Simulation summary

GeSb$_{2}$Se$_{4}$(0001) surface (R3m, #160) / r2SCAN+rVV10 / surface energy σ: 0.2 J m⁻²
SnAgLi$_{2}$ (F$\bar{4}$3m, #216) / r2SCAN / modulus of rigidity (G): 26 GPa / Young's modulus E: 66 GPa